Simulation summary

Calculations on Al0.75Ga0.25P0.625Sb0.375/In0.125Ga0.875As0.5625P0.4375, strained to GaAs (001) with HSE06 + spin-orbit coupling yield a CBO (In0.125Ga0.875As0.5625P0.4375 relative to Al0.75Ga0.25P0.625Sb0.375) of 0.001 eV, a VBO (Al0.75Ga0.25P0.625Sb0.375 relative to In0.125Ga0.875As0.5625P0.4375) of 0.186 eV, a calculated Eg(Al0.75Ga0.25P0.625Sb0.375) of 1.372 eV and a calculated Eg(In0.125Ga0.875As0.5625P0.4375) of 1.559 eV.